Crystal	Space group	System	Functional	Remark	Result
WMo₃SeTe₇	P3m1, No. 156	neutral Te vacancy (site 1 of 7), 36 atoms per supercell, pure elements as reference	DFT (PBEsol)	doubtful: it includes the strain energy of another functional's geometry	formation energy E_f 2.3 eV
Hg₂PI	R3m, No. 160	-	PET-OMat-S (machine-learned potential)	doubtful: it includes the strain energy of another functional's geometry	E_form -0.1 eV atom⁻¹
IrMoO₅(110) slab	Amm2, No. 38	6.8 Å thick	DFT (PBEsol)	-	work function φ 6.4 eV
NbB2	Cmmm	-	DFT (PBEsol)	-	mean atomic volume 9 Å^3/atom
Sc₅InN₆	P3̄m1, No. 164	-	DFT (PBEsol)	-	bulk modulus B0 208 GPa
PbSnSSe(112̄0) slab	R3m, No. 160	12.6 Å thick	rVV10	-	electron affinity 3.6 eV
zinc telluride (ZnTe)	-	film with its surfaces parallel to the (101̄0) planes, ca. 7 Å thick	PBEsol+D3	-	electron affinity 3.3 eV
Ge₂AsP	-	Si-on-As substitution (site 3 of 3) in a sheet, 16.7% Si doping	DFT (PBE)	-	total spin moment per cell 1 Bohr magnetons; max. atomic spin moment ms 0.189 Bohr magnetons
Sn₃S₂Se₄	C2/m, No. 12	-	r²SCAN+D3(BJ)	-	cell length a 13.95 angstrom; lattice constant b 3.773 angstrom; c-axis length 8.949 angstrom; density 5.381 g/cm³; avg. NN distance rNN 2.644 angstrom; conventional unit cell angle β 105.3 degrees
In₃AlO₆	R3, No. 146	neutral Al on the In site (site 1 of 3), 40 atoms per supercell, pure elements as reference	PET-OMat-S+D3(BJ) (machine-learned potential)	-	formation energy E_f -3.0 eV
MnNi₂	-	film with its surfaces parallel to the (110) planes, around 8 angstroms thick, outermost nickel swapped out for iron	DFT (PBE)	-	density of electronic states g(E) within roughly 0.2 eV on either side of the Fermi level 1.109 states/eV per atom; spin polarisation of the electronic states near the Fermi level -47.61 %; max. atomic spin moment ms 3.761 Bohr magnetons
In₂GaSbAs₂	P3m1, No. 156	Cd-on-Ga substitution, sublattice concentration 1/4	PBE+D3(BJ)	doubtful: it includes the strain energy of another functional's geometry	substitution energy E_sub 0.9 eV
Al2TeSe	-	sheet	DFT (LDA)	doubtful	electron affinity 3.7 eV
chalcopyrite copper indium selenide(110) slab	I4̄2d, No. 122	8.2 Å thick	DFT (PBE)	doubtful: it includes the strain energy of another functional's geometry	specific surface energy 0.4 J m⁻²
CuPt-ordered GaAlAs₂(112̄0) slab	-	12.0 Å thick	BLYP	-	electron affinity 3.7 eV
GeSi₃	P4̄m2, No. 115	Sb-on-Ge substitution, sublattice concentration 1/8	DFT (PBEsol)	-	cell length a 3.896 angstrom; c-axis length 5.529 angstrom; mean dopant–neighbour distance over the 4 closest atoms 2.572 angstrom; atomic volume change ΔΩ/Ω0 1.044 %